Calculated properties

Formula, Space group, Theory, Remark, ΔE_mix vs. Fm-3m Pt and Fm-3m Ag [meV/atom]
intermetallic AgPt, "P4/mmm, #123", DFT-LDA, doubtful: the cell and its end members may not have kept one structure, 62.97